Calculated properties

Al2Y2Ge3 in No. 12 / r²SCAN / width of the photon-energy range with indefinite permittivity 0.00 eV / CIE 1976 a,b chroma 1 / lightness L* 75 / a* 0.00 / yellowness (b*) 1 / smallest eigenvalue of the plasma frequency tensor 1.98 eV